Computed values

| Formula | Space group | System | Functional | Remark | Result |
|---|---|---|---|---|---|
| monoclinic ZrO2 | P21/c | C on O's site next to Ti on Zr's site, charge -1, spin 1/2, on the O site with 4 Zr at a mean 2.21 Å, about C1 symmetry, nucleus: O with 1 Ti at 2.02 Å and 2 Zr at 2.06 to 2.13 Å, 2.74 Å from the atom with the most spin | HSE | this charge is never the stable one | a_iso(¹⁷O) -6.97 MHz; electron–nuclear dipolar coupling constant T for ¹⁷O (A∥ = A_iso + 2T) -2.33 MHz; ¹⁷O quadrupolar coupling constant C_Q -1.36 MHz; asymmetry parameter η 0.27; Voronoi spin population of the atom 0.014 electrons; PAW-sphere s spin population of the atom 0.001 electrons |
| amorphous multicomponent oxide with In, Ga and Zn cations in a mole ratio of 1:1:2 | - | Ga atom (bonded to 4 O at 1.81 to 1.90 Å), pristine, quenched model 8 | r²SCAN with semicore states | such values missed their lab check; a learned potential made the glass | nuclear quadrupole coupling constant C_Q of ⁷¹Ga -20.8 MHz |
| surface reaction Rh(CF3C(O)CC(CF3)O)_ads → Rh_ads + CF3C(O)CC(CF3)O_ads on Rh(100) | - | - | harmonic transition-state theory on r²SCAN+rVV10//rev-vdW-DF2 | the same calculation in rev-vdW-DF2 missed its lab check on barriers | common logarithm of the rate constant of the back reaction in s⁻¹ per site, at 300 °C and unit coverages 4.4 |
| H interstitial close to the Ge(001)/Al2O3 interface | - | 0.3 Å into the Ge from interface 2, the lower (001) face of Ge against Al2O3, bonded to 1 O at charge +1, bonded to 1 O at charge -1, Fermi level at the VBM of Ge, against H2 molecules | r²SCAN | one site in one model; its rebonding leaves an atom further out short of a bond; not checked against measurements | formation energy of the defect with charge q = 0 1.60 eV |
| a single Y adatom on Au(111) | - | - | transition-state theory on RPBE with r²SCAN+rVV10's prefactor | the same calculation in r2SCAN+rVV10 missed its lab check on barriers; the prefactor is assumed, and may be tenfold off | single-path rate of place exchange between adatom and surface atom at 25 °C 3.4e+10 s⁻¹; single-path rate of place exchange between adatom and surface atom at 100 °C 8.2e+10 s⁻¹ |
| intermediate of the Zn(OH)(H2O)2-TeH + HCl reaction (ZnTe cluster model, Zn–Te cleavage, in water) | - | 3 further explicit waters, etchant at 1 mol/L, its parts already together, a path on which the metal first binds the new group; at this point: with the bond whole and a new group other than water on the metal | B3LYP-D4/C-PCM | - | Zn–Te_LG distance (LG: leaving group) 2.597 Å; length of the new Zn-Cl bond 2.300 Å; angle θ between the newly formed bond and the bond to the leaving group (LG) 127 degrees |
| CaO:Be (rock salt, 8 Be_Ca in 16 f.u.) | - | one SQS realization, zero-stress geometry, s.g. P1, a ≤ b ≤ c in pseudocubic notation | r²SCAN+rVV10 | this method missed its lab check; the rock-salt cell is probably only metastable; the rock-salt cell is partly reconstructed | soft-mode wavenumber along a 122 cm⁻¹; frequency of the soft mode polarized along b 122 cm⁻¹; polar soft-mode frequency ω_SM along c 275 cm⁻¹; soft-mode fraction of the ionic dielectric constant along a 0.10; ratio of the soft-mode dielectric strength to the ionic permittivity along b 0.10; fractional soft-mode contribution to ε_ion along c 0.06 |
| 4H-SiC | P63mc | Rh_C defect, polytype 4H, site C(k), defect charge -1, Rh off-site after relaxation, defect density 1e20 cm^-3, scattering by free carriers excluded, direction-averaged | PBEsol (partly with r²SCAN force constants) + T-matrix and Boltzmann transport | the same calculation in r2SCAN missed its lab check on dopants that give free carriers; the defect's scattering is probably a little low; from a small supercell, whose images affect the defect strongly | lattice thermal conductivity at 300 K with defect scattering from force-constant changes only 223 W/(m·K) |